SiH3(NMe2) adsorbed on Si(111), with one CH3 on each top Si atom, adsorbed without dissociation, 0.87/nm² by r²SCAN+rVV10 (remark: not checked against measurements) → adsorption energy (negative if bound) -0.36 eV
EtI adsorbed on hydroxylated anatase TiO2(001), with 4.7 terminal OH per nm², adsorbed without dissociation, 0.78/nm² by HSE06-D3//r²SCAN+rVV10 (remark: not checked against measurements; the real surface's reconstruction is left out) → adsorption energy (negative if bound) -0.68 eV
SiCl4 adsorbate on a hydroxylated monoclinic ZrO2(-111) surface with a bridging OH coverage of 4.5 per nm², adsorbed without dissociation, 0.75/nm² by RPA@PBEsol//r²SCAN+rVV10 (remark: not checked against measurements; partly dissociated, with a bond stretched by over 18%; a bond of the surface opens) → adsorption energy (negative if bound) -1.91 eV
W(NtBu)2(NMe2)2 adsorbed on bare monoclinic HfO2(-111), adsorbed without dissociation, 0.57/nm² by rev-vdW-DF2//r²SCAN+rVV10 (remark: not checked against measurements) → adsorption energy (negative if bound) -2.38 eV
N,N'-diisopropylacetamidine adsorbed on α-cristobalite SiO2(101) with 4.9 single silanols per nm², coverage 0.61 per nm², intact by r²SCAN+rVV10 (remark: this method missed its lab check) → adsorption energy (negative if bound) -1.23 eV
PH3* on Co/Si-terminated CoSi(100) by r²SCAN+rVV10//rev-vdW-DF2 (remark: the same calculation in rev-vdW-DF2 missed its lab check; the slab's lower magnetic state isn't used) → adsorption energy E_ads (negative = bound) -1.85 eV
F atom adsorbed on the amorphous Ta2O5 surface at 4.7 OH/nm², 0.79/nm² coverage by HSE06-D3//r²SCAN+rVV10 (remark: not checked against measurements; one small patch, and a learned potential made the glass; the surface is metastable, as it has a lower form) → adsorption energy (negative if bound) -2.10 eV, energy of adsorption from half an isolated F2 molecule -1.33 eV
PF3 adsorbate on Mo(110) by rev-vdW-DF2 (remark: this method missed its lab check) → adsorption energy E_ads (negative = bound) -1.54 eV, ΔE_form with HF, PH3 and H2 gases as the energy reference -2.94 eV
CH2 adsorbate on the clean (110) surface of tungsten, adsorbed without dissociation, 0.88/nm² by vdW-DF2 (remark: the same calculation in r2SCAN+rVV10 missed its lab check) → adsorption energy (negative if bound) -4.26 eV
P(OMe)3 adsorbed on hydroxylated α-Al2O3(0001), with 15.3 bridging OH per nm², coverage 0.73 per nm², intact by rev-vdW-DF2//r²SCAN+rVV10 (remark: not checked against measurements) → adsorption energy (negative if bound) -0.76 eV
N2 adsorbed on bare β-Ga2O3(010), coverage 0.73 per nm², intact by r²SCAN+rVV10 (remark: the surface is metastable, as it has a lower form) → adsorption energy (negative if bound) -0.40 eV
C2H2 adsorbate on Ru(0001) by rev-vdW-DF2 (remark: this method missed its lab check) → adsorption energy E_ads (negative = bound) -3.22 eV, formation energy with CH4(g) and H2(g) as reference states 1.29 eV
clean GaN(10-10) with adsorbed SF6, adsorbed without dissociation, 1.01/nm² by RPBE-D3//r²SCAN+rVV10 (remark: not checked against measurements; at best metastable, as a reacted form is lower in r2SCAN+rVV10) → adsorption energy (negative if bound) -0.22 eV
atomic Cl adsorbed on Cu(100), with half a layer of Cl in fourfold hollows (c(2×2)), coverage 0.99 per nm² by rev-vdW-DF2 (remark: not checked against measurements) → adsorption energy (negative if bound) -1.82 eV, energy of adsorption from half an isolated Cl2 molecule -0.40 eV
cyclo[CH(SiH3)CHCHCHCH] adsorbed on Si/Ti-terminated C54-TiSi2(131) (axes a < b < c) by rev-vdW-DF2 (remark: this method missed its lab check) → adsorption energy E_ads (negative = bound) -2.38 eV, ΔE_form with SiH4, CH4 and H2 gases as the energy reference 3.62 eV
octafluorocyclobutane adsorbed on hydroxylated hexagonal La2O3(0001), with 10.0 OH per nm², adsorbed without dissociation, 0.83/nm² by rev-vdW-DF2//r²SCAN+rVV10 (remark: not checked against measurements; one of several forms of this termination; the surface is metastable, as it has a lower form; a bond of the surface opens) → adsorption energy (negative if bound) -0.35 eV